DFT results

a-SiO2 slab with 4.1 surface OH per nm², tris(dimethylamino)silane adsorbed, lateral cell area 1.45 nm², under 10 Pa of gas by transition-state theory on HSE06-D3(BJ)//r2SCAN+rVV10 (remark: not checked against measurements; one patch of a glass that a learned potential made; the slab has a lower form) => log10 of the equilibrium fractional coverage by the intact molecule, ignoring reactions (250 °C) -3.7
amorphous Al2O3 surface of 7.2 OH/nm² carrying the O-WCl4* product of the WCl5 step O-H* + WCl5 → O-WCl4* + HCl, H2 adsorbed, lateral cell area 1.11 nm², under 10 Pa of gas by transition-state theory on r2SCAN+rVV10 (remark: not checked against measurements; one patch of a glass that a learned potential made; the precursor's own reaction is doubtful; the slab has a lower form) => log10 of the equilibrium fractional coverage by the intact molecule, ignoring reactions (250 °C) -9.8
bare W(110), bis(diethylamino)silane adsorbed on a full inhibitor layer of butanethiol (bound by BuSH → C4H9* + S* + ½ H2; 2.7 per nm²), less one molecule per cell,, 1.48 nm² cell, gas at 10 Pa by transition-state theory on r2SCAN+rVV10 (remark: not checked against measurements; with estimated vibrations) => log10 of the equilibrium fractional coverage by the intact molecule, ignoring reactions (250 °C) 0.0
clean TiN(100), tetrakis(dimethylamido)molybdenum adsorbed on a full inhibitor layer of acetic acid (bound by AcOH → C2H3O2* + ½ H2; 5.6 per nm²), less one molecule per cell,, lateral cell area 1.78 nm², under 10 Pa of gas by transition-state theory on rev-vdW-DF2//r2SCAN+rVV10 (remark: not checked against measurements; its electronic state is in doubt; with estimated vibrations) => log10 of the equilibrium fractional coverage by the intact molecule, ignoring reactions (250 °C) -6.8
bare Mo(110) surface, Mo(CO)6 adsorbed on a full inhibitor layer of butylphosphonic acid (bound by BuPO3H2 → PC4H10O3* + ½ H2; 5.9 per nm²), less one molecule per cell,, lateral cell area 1.54 nm², under 10 Pa of gas by transition-state theory on rev-vdW-DF2//r2SCAN+rVV10 (remark: not checked against measurements; the reference layer relaxed to a lower form; with estimated vibrations) => log10 of the equilibrium fractional coverage by the intact molecule, ignoring reactions (250 °C) -10.0
amorphous Si3N4 with 4.3 NH2 and 4.3 NH per nm², bis(ethylcyclopentadienyl)ruthenium adsorbed on a full inhibitor layer of dichlorodimethylsilane (bound by SiMe2Cl2 + H* → SiC2H6Cl* + HCl; 2.6 per nm²), less one molecule per cell,, 1.16 nm² cell, gas at 10 Pa by transition-state theory on r2SCAN+rVV10 (remark: not checked against measurements; one patch of a glass that a learned potential made; the slab has a lower form; with estimated vibrations) => log10 of the equilibrium fractional coverage by the intact molecule, ignoring reactions (250 °C) -6.3
bare Ru(0001) surface, tricarbonyl(1,3-cyclohexadiene)ruthenium adsorbed on a full inhibitor layer of acetylacetone (enol) (bound by Hacac → C5H7O2* + ½ H2; 2.5 per nm²), less one molecule per cell,, lateral cell area 1.57 nm², under 10 Pa of gas by transition-state theory on optB88-vdW//r2SCAN+rVV10 (remark: not checked against measurements; with estimated vibrations) => log10 of the equilibrium fractional coverage by the intact molecule, ignoring reactions (250 °C) 0.0
a-HfO2 slab with 6.7 surface OH per nm², MoO2Cl2 adsorbed, lateral cell area 1.19 nm², under 10 Pa of gas by transition-state theory on ωB97M-V//r2SCAN+rVV10 (remark: not checked against measurements; one patch of a glass that a learned potential made) => log10 of the equilibrium fractional coverage by the intact molecule, ignoring reactions (250 °C) 0.0
disordered RuO2 adlayer on Ru(0001) with surface OH coverage of 3.8 per nm² (model of native RuOx on Ru), tetrakis(dimethylamido)hafnium adsorbed on a full inhibitor layer of (dimethylamino)trimethylsilane (bound by SiMe3(NMe2) + H* → SiC3H9* + C2H7N; 2.5 per nm²), less one molecule per cell,, lateral cell area 1.57 nm², under 10 Pa of gas by transition-state theory on r2SCAN+rVV10 (remark: not checked against measurements; one patch of a glass that a learned potential made; with estimated vibrations) => log10 of the equilibrium fractional coverage by the intact molecule, ignoring reactions (250 °C) -5.9